Q: What does r2SCAN ΔSCF give for the metal atom (of those within 4 Å) whose 1s level changes most at interstitial H (charge +1) in amorphous indium gallium zinc oxide with an atomic ratio of In:Ga:Zn = 2:2:1 (remark: not checked against measurements; a learned potential made the glass; without the cell's charged background, about 0.2 eV higher per unit of positive charge; some sites include a lasting rearrangement of the glass)?
A: The core-level Zn 2p binding-energy shift (relative to its element's mean in the defect-free film, highest of 11 sites where that is Zn) is 0.68 eV.

Q: What does HSE06 give for Nb on Hf's site next to Si on Hf's site in monoclinic HfO2 (space group P21/c) (net spin 2 μB at charge -1 and 1 μB at charge -2, in a metastable form at charge -1) (remark: may be a broken-symmetry spin state)?
A: The transition level above valence band (-1/-2) is 4.46 eV and the transition level below conduction band (-1/-2) is 1.26 eV.

Q: What does HSE06 on r2SCAN geometries give for an O atom (bonded to 2 In and 2 Zn; 3.81 Å from the defect) at interstitial H (charge +1; as a hydroxyl; nearest metals Zn at 2.4 Å, Zn at 2.4 Å, Zn at 2.6 Å, In at 2.6 Å and In at 2.9 Å) in In-Zn-O in the amorphous phase (In:Zn at. ratio 1:3) (remark: such values missed their lab check; a learned potential made the glass; the sign means little, as η is near 1)?
A: The quadrupole coupling C_Q of ¹⁷O is 1.97 MHz.

Task: estimate the DD-PBE0 on HSE06 geometries result for Pd on Si's site in 4H-SiC (space group P63mc) (4H polytype, charge -2, spin 1, on the hexagonal site of Si, about C3v symmetry, nucleus: C with 3 Si at 1.80 Å and 1 Pd at 2.14 Å, 2.14 Å from the atom with the most spin) (remark: the ground state is unsure).
Answer: isotropic ¹³C hyperfine coupling a -3.65 MHz, axial ¹³C hyperfine coupling b (A∥ = a + 2b) -0.43 MHz and net spin on the atom (in its Voronoi cell) 0.032 electrons